Simulation summary

When an atomically thin sheet of Ni5Se2Si in No. 139 (2 layers) is calculated with v2-sregTM, the work function Φ is 4.7 eV.
We ran DFT-r2SCAN on YPd5Sn in P4/mmm and found that its near-Fermi-level density of states (DOS, window half-width ≈ 0.4 eV) is 0.195 states/eV per atom.
We ran r2SCANh on Ga2In5PSb6 in No. 8 and found that its calculated energy of the lowest unoccupied state relative to the highest occupied state is 0.176 eV.
We ran r2SCAN0 on Zr substituting for Hf (site 1 of 2) in HfTiS3Se in P-1 (1 in 4) (remark: doubtful: the cells may differ in a second way, such as a distortion that only some of them made, so their differences needn't come from the stated change) and found that its calculated widest gap in the density of states around EF is 1.586 eV and its calculated energy of the lowest unoccupied state relative to the highest occupied state is 1.586 eV.
When Pb substituting for Sn in Zr4NiSn in P4/mcc (1 in 4) is calculated with DFT-HSE06, the near-Fermi-level density of states (DOS, window half-width ≈ 0.4 eV) is 0.799 states/eV per atom.
When AgGaOS in No. 24 is calculated with revTPSS (remark: doubtful: it includes the strain energy of another functional's geometry), the formation enthalpy is -0.8 eV atom⁻¹.
We ran HISS on N substituting for O (site 3 of 4) in Bi2GeO5 in Cm (1 in 20) and found that its calculated widest gap in the density of states around EF is 1.972 eV, its calculated energy of the lowest unoccupied state relative to the highest occupied state is 0.535 eV, its net spin magnetisation per cell is 1 Bohr magnetons and its largest on-site spin moment is 0.515 Bohr magnetons. In experiments on Bi2GeO5 (orthorhombic, Cmc21), the optical gap is 3.35 eV (powder, nanostructure, from absorption edge near 370 nm, nanosheet microflowers, UV-vis diffuse reflectance).
When a slab model of the (11-20) surface of BaLa3 (about 11 Å thick, with Sr for the outermost Ba) is calculated with DFT-r2SCAN, the work function Φ is 2.7 eV.
When Bi at the In position (Bi_In) (4-fold site) in tetragonal InTe in No. 140 (1 in 16) is calculated with DFT-r2SCAN, the length of lattice vector a is 8.589 Å, the lattice parameter c is 7.288 Å, the ⟨d⟩ from the doped site to its 4 NNs is 3.026 Å and the per-atom volume change ΔV/V0 is 1.144 %.
We ran TASK on Bi at the Sr position (Bi_Sr) in Br4RaSr in No. 166 (1 in 4) and found that its net spin magnetisation per cell is 0.990 Bohr magnetons and its largest on-site spin moment is 0.568 Bohr magnetons.
We ran DFT-r2SCAN on the (010) surface plane of O3Sr in No. 41 (12.9 Å film) and found that its valence band maximum below the vacuum level is 4.8 eV.
We ran PET-OMat-S (machine-learned potential) on In4MgSr5 in No. 123 (remark: doubtful: it relaxed to a cell whose proportions differ from the given one's by over 8%) and found that its G_VRH is 18.96 GPa, its E_VRH is 46.17 GPa, its C11 is 43.50 GPa, its C12 is 18.00 GPa, its C13 is 19.82 GPa and its C33 is 43.10 GPa.